When GeSnO3 (Pm-3m) is calculated with PBEsol (remark: without LO-TO splitting), the highest-frequency Γ mode without LO–TO splitting is 758 cm^-1.